We ran harmonic transition-state theory on r2SCAN+rVV10//rev-vdW-DF2 on (CH3)2NNH2* → CH3N(CH2)NH2* + H* on Ir(111) already carrying 7.8 × 10¹⁴ NH/cm² (1.03 nm² cell) (remark: the same calculation in rev-vdW-DF2 missed its lab check on clean surfaces' barriers; the layer has a lower arrangement that the search missed; may be too fast, as any rise to the separated fragments isn't counted) and found that its lg(k_fwd/s⁻¹) at 200 °C is 0.2, its lg(k_fwd/s⁻¹) at 300 °C is 2.4, its lg(k_fwd/s⁻¹) at 400 °C is 3.9 and its log10 of the reactive sticking coefficient at 300 °C, neglecting site blocking by the layer is -7.0. When W(CO)6 adsorbed on bare wurtzite ZnO(10-10) (coverage 0.75 per nm², intact) is calculated with RPBE-D3//r2SCAN+rVV10 (remark: not checked against measurements), the adsorption energy, negative when adsorption is favourable is -0.92 eV. We ran DFT (r2SCAN) on a Ga atom (bonded to 5 O at 1.85 to 2.09 Å) in amorphous InGaO_x (In/Ga = 1/5) (defect-free, quenched sample 3) (remark: such values missed their lab check; a learned potential made the glass) and found that its quadrupole interaction constant C_Q of the ⁷¹Ga nucleus is 14.7 MHz and its electric field gradient asymmetry parameter is 0.31. When a single Mo adatom on Cu(111) with Ti in a quarter of its top layer is calculated with transition-state theory on RPBE with r2SCAN+rVV10's prefactor (remark: not checked against measurements; the added element's arrangement is assumed; the prefactor is assumed, and may be tenfold off), the surface exchange rate per path for the adatom at 25 °C is 4.6 s⁻¹, the surface exchange rate per path for the adatom at 100 °C is 1200 s⁻¹, the surface exchange rate per path for the adatom at 250 °C is 730000 s⁻¹ and the surface exchange rate per path for the adatom at 400 °C is 2.5e+07 s⁻¹. We ran ωB97M-V/SMD//B3LYP-D4 on the cleavage of the Si–N bond of the silicon nitride cluster model Si(NH2)3-NH2 by H3PO4 in aqueous solution (2 further explicit waters, etchant at 1 mol/L, an alternative to the lowest path found, associative path) (remark: this method missed its lab check; ωB97M-V's Si-N barriers are far below those from measured etch rates) and found that its Gibbs free energy barrier at 25 °C (largest rise from the reactants or any preceding minimum) is 54.0 kJ/mol. When the transition state of the gas-phase ligand exchange Ni(CH2CHCH2)2 + SiH3N(CH3)2 → Ni(CH2CHCH2)(N(CH3)2) + SiH3CH2CHCH2 (singlet path, step 2 of 2) is calculated with ωB97X-V, the r_Si–C (bond formed during the reaction) is 1.89 Å and the Mayer bond order for the silicon–carbon bond established in the course of the reaction is 1.03. When a La_C center in Si2CN4 (silicon carbodiimide nitride) (Aea2) is calculated with r2SCAN with HSE06 band edges (remark: less sure for a partly filled d or f shell; an unsure finite-size correction; a charge may not be stable; the host's gap may be too narrow; this method missed its lab check), the E(2+/1+) - E_VBM is 1.73 eV and the E_CBM - E(2+/1+) is 4.04 eV. We ran DFT (r2SCAN) on a Zr_Si-O_i pair in α-quartz silica (P3221) (net spin 0 μB at charge 0 and 1 μB at charge -1) (remark: a lower electronic state was found; such barriers missed their lab check, and real ones can be far lower) and found that its classical activation energy for hole capture at charge -1, from the CC diagram is 0.09 eV. When wz-ZnO with Ga and compensating vacancies on 12.5% and 6.25% of the cation lattice sites, respectively (stress-free, one quasi-random Zn39Ga6O48 cell, single domain) is calculated with r2SCAN+rVV10 (remark: not checked against measurements), the stiffness matrix element C11 is 182 GPa, the stiffness matrix element C12 is 111 GPa, the stiffness matrix element C13 is 93 GPa, the stiffness matrix element C33 is 175 GPa and the stiffness matrix element C44 is 36 GPa. When the gas-phase dissociative electron attachment e⁻ + WO2(OtBu)2 → WO(OtBu)2 + O⁻ is calculated with B2GP-PLYP-D3(BJ)//ωB97X-D3(BJ) (remark: not checked against measurements), the Eth (thermochemical, 0 K) is 5.74 eV. When a near-interfacial O vacancy in the am-Al2O3/ZnO(11-20) heterostructure (3.9 Å into the ZnO from interface 2, at a site bonded to 4 Zn) is calculated with hybrid DFT (HSE06) (remark: one site in one model; this method missed its lab check), the disproportionation energy U_eff for 2 D^q → D^(q+1) + D^(q−1), q = +1 is -0.51 eV. We ran r2SCAN+rVV10 on the band of the rock of CH3 bonded to C (mixed with the rock of CH2 bonded to C and N; one mode per cell) at the reacting site after the step Si-H* + Hf(NEtMe)4 → Si-Hf(NEtMe)3* + HNEtMe on H-terminated Si0.5Ge0.5(100)-(2×1) (one H per dimer atom) (1.2 nm² cell) (remark: not checked against measurements; one random arrangement of the alloy; the product may have lower forms) and found that its infrared intensity per cell for polarization perpendicular to the surface is 0.2 km/mol. We ran PBEsol on HSE06 geometries on a Sc_Ga-V_N pair in wurtzite gallium nitride (P63mc) (charge -1, spin 1, about Cs symmetry, nucleus: N with 4 Ga at 1.94 to 1.99 Å, 4.33 Å from the atom with the most spin, mean of 2 alike) (remark: the ground state is unsure) and found that its ¹⁴N isotropic hyperfine coupling constant is 8.00 MHz, its ¹⁴N dipolar HFCC A_dip (A∥ = A_iso + 2A_dip) is 0.87 MHz, its quadrupolar coupling constant CQ for nitrogen-14 is 0.18 MHz and its Voronoi spin population of the atom is 0.038 electrons. When a F_O-H_i pair in ferroelectric orthorhombic hafnium oxide (charge -1, spin 1/2, on the O site with 3 Hf at a mean 2.10 Å, about C1 symmetry, nucleus: Hf with 6 O at 2.10 to 2.41 Å, 1 F at 2.13 Å and 1 H at 2.19 Å, 3.52 Å from the atom with the most spin) is calculated with DD-PBE0 on HSE06 geometries (remark: hardly checked against measurements for such a metal; this charge is never the stable one; the electron may be partly the host's own; the orbital term is left out, and may be large; the isotropic part lacks core polarization), the A_iso(¹⁷⁷Hf) is 72.4 MHz and the ¹⁷⁷Hf dipolar HFC A_dip (A∥ = A_iso + 2A_dip) is 6.93 MHz. We ran DFT (r2SCAN) on Ta solute in WC (tungsten carbide) (P-6m2) (rich limits set by the pure elements or spontaneous vacancies, ignoring other compounds) (remark: this method missed its lab check) and found that its W-rich equilibrium activation enthalpy of diffusion via V_W, with its most stable site as the zero of energy is 10.18 eV and its C-rich equilibrium activation enthalpy of diffusion via V_W, with its most stable site as the zero of energy is 9.72 eV. We ran DFT (r2SCAN) on an O atom (of a hydroxyl; neighbours Ga at 2.03 Å (which has 6 O), Zn at 2.12 Å (5 O), In at 2.20 Å (6 O); H at 1.008 Å; 1.01 Å from the defect) at interstitial H (charge -1; as a hydroxyl; nearest metals Zn at 2.3 Å, Zn at 2.4 Å, In at 2.6 Å, Ga at 2.6 Å and Ga at 2.7 Å) in amorphous InGaZnO_x (In/Ga/Zn molar ratio 2/3/1) (remark: such values missed their lab check; a learned potential made the glass; metals trap two of the electrons, and in HSE06 such forms are almost never as stable as charge +1; includes a lasting rearrangement of the glass) and found that its nuclear quadrupole coupling constant C_Q of ¹⁷O is -3.54 MHz and its electric field gradient asymmetry parameter is 0.53.